Simulation summary

Task: estimate the WC result for HgZn2CdS4 [Pm].
Answer: highest phonon frequency at q = 0 for the cell used in the calculation 347.5 cm⁻¹ and mixing energy relative to HgZn3S4 and HgCd3S4 in the Amm2 structure 16.11 meV per atom

Q: What does r2SCAN give for Zr_Sc in ScRbFr2F6 [Fm-3m] (1 out of 4)?
A: The substitutional energy is 3.11 eV.

Task: estimate the PBEsol result for the (100) surface plane of GaIn5Sb6 [C2] (thickness t = 6.8 Å).
Answer: surface formation energy 0.48 J/m^2

Q: What does PET-OMat-S (machine-learned potential) give for the (11-20) surface plane of CoRuTa2Si2 [R-3m] (thickness t = 7.8 Å)?
A: The surface formation energy is 2.00 J/m^2.

Task: estimate the r2SCAN result for the (110) surface plane of Ni3La2 [Cmce] (thickness t = 4.4 Å).
Answer: work function φ 2.59 eV

Task: estimate the HSE06+D3(BJ) result for Zn_Mo in Mo2ZrO8 [P-3m1] (x_Zn = 16.7%).
Answer: calculated width of the largest electronic gap close to EF 1.710 eV, calculated gap between the highest occupied and lowest unoccupied levels 0.233 eV, total spin moment per cell 4 μB and maximum local spin moment 1.528 μB

Task: estimate the r2SCAN result for Rh8MoTa [Cmmm].
Answer: electronic DOS in a window of about ±0.4 eV centered on the Fermi energy 1.075 states/eV per atom, Voigt–Reuss–Hill shear modulus 136.5 GPa, modulus of elasticity (Hill average) 350.4 GPa, mixing energy relative to MoRh4 and TaRh4 in the I4/mmm structure -13.55 meV per atom, ν_VRH 0.283 and longitudinal sound velocity vl (polycrystalline) 5.941 km s⁻¹

Q: What does PBEsol give for neutral Ag_As in AgAsO3 [R-3] (pure-element reservoirs, 30-atom supercell)?
A: The E_form is 5.39 eV.

Q: What does HSE12s give for the (010) surface plane of VK2Cl3F [Immm] (thickness t = 4.9 Å) (remark: not the ground state)?
A: The maximum local spin moment is 2.440 μB.

Q: What does r2SCAN+D3(BJ) give for a free-standing 2D crystal of OsOCl2 [Immm] (3 monolayers)?
A: The ⟨dNN⟩ is 2.117 angstrom, the height difference Δz between the highest and lowest atoms is 14.33 angstrom and the avg. interlayer spacing is 5.577 angstrom.

Q: What does r2SCAN+D3(BJ) give for Fr2Zn2Te3 [C2/m]?
A: The atomic volume is 37.9 Å³ per atom.

Task: estimate the r2SCAN+D3(BJ) result for a neutral Te vacancy in TeOSe [P21/m] (24-atom cell).
Answer: average outward movement of the atoms coordinating the defect site 0.891 angstrom and largest displacement of a host atom 0.892 angstrom

Q: What does mBEEF give for neutral V_Cr (site 2 of 4) in AlCr8Zr3 [P3m1] (pure-element reservoirs, 36-atom supercell) (remark: doubtful: it includes the strain energy of another functional's geometry)?
A: The E_form is 1.68 eV.

Q: What does r2SCAN+SOC give for the (10-10) surface plane of Ti3AsSe3 [P63/m] (thickness t = 8.5 Å)?
A: The work function φ is 4.48 eV.

Q: What does mTASK give for neutral In_Ti (13-fold site) in In3Ti9O2 [P-3m1] (calculated in a cell of 28 atoms)?
A: The electronic DOS in a window of about ±0.4 eV centered on the Fermi energy is 0.759 states/eV per atom.

Task: estimate the optB86b-vdW result for the (010) surface plane of Mg2SSe [Pmmn] (thickness t = 21.3 Å) (remark: doubtful: it includes the strain energy of another functional's geometry).
Answer: surface formation energy 0.57 J/m^2